Crystal, Symmetry, System, Functional, Remark, Highest-frequency Γ mode without LO–TO splitting [cm^-1]
Ni₅AgIn₉, No. 157, -, PBEsol, without LO-TO splitting, 230
Al₈Pb, No. 139, -, PBEsol, without LO-TO splitting, 280
In₅AgCu, No. 107, -, r2SCAN, without LO-TO splitting, 127
Sc₂N₃, No. 164, lattice parameters set to U₂N₃ values, PET-OMat-S (machine-learned potential), without LO-TO splitting, 427
RuIrNi₄Si₆, No. 25, -, SevenNet-l3i5 (machine-learned potential), without LO-TO splitting, 452
Lu₂InGa₂N₅, No. 107, -, PET-OMAD-S (machine-learned potential), without LO-TO splitting, 711
Fe₅Co₂, No. 12, -, MACE-MPA-0 (machine-learned potential), without LO-TO splitting, 278
BeHgPbSe₄, No. 82, -, PBEsol, without LO-TO splitting, 499
InAl₂, No. 164, under biaxial strain of -3% in the (0001) plane, WC, without LO-TO splitting, 254
Pd₄NiCuSn₂, No. 47, -, HISS, without LO-TO splitting, 220
In4PSb3, I-42m, -, AM05, without LO-TO splitting, 290
BaHfSb₂O₈, No. 164, -, PBEsol, without LO-TO splitting, 926